At the DFT-PBEsol level, the (100) SnCuO2 surface (P4/nmm, No. 129) (7.7 Å film) shows a surface energy σ of 0.5 J/m2. At the DFT (LDA) level, the (111) Te surface (Pm-3m, No. 221) (10.9 Å film) shows a surface energy σ of 0.4 J/m2.